otherwise adsorbate-free GaN(10-10) surface, reaction NH3(g) + CH3* → NH2* + CH4(g) (exchange with a surface group; the molecule's H atom bonds to the surface group's C atom, and the rest of the molecule stays on the surface) at a surface Ga atom, a neighbouring N bears H, 1.32 nm² cell by r2SCAN+rVV10 (remark: the saddle covers only a later part of the step) => Bader charge of the reacting Ga atom at the transition state 1.70 e, Bader charge of the reacting C atom at the transition state -0.44 e, Bader charge of the reacting N atom at the transition state -1.25 e, Bader charge of the reacting H atom at the transition state 0.37 e